Simulation summary

## chlorinated monoclinic HfO₂(-111) slab with a terminal Cl density of 2.3 nm⁻² and a bridging Cl density of 6.9 nm⁻², aniline adsorbed, 1.31 nm² supercell
transition-state theory on optB88-vdW//r2SCAN+rVV10 results
remark: not checked against measurements; includes the strain of a crowded layer
Arrhenius activation energy Ea,des for desorption of the intact molecule, T = 250 °C: 0.64 eV
lg(k_des/s⁻¹), molecular desorption, T = 150 °C: 9.5
lg(k_des/s⁻¹), molecular desorption, T = 250 °C: 11.0
lg(k_des/s⁻¹), molecular desorption, T = 350 °C: 11.9
lg(k_des/s⁻¹), molecular desorption, T = 450 °C: 12.6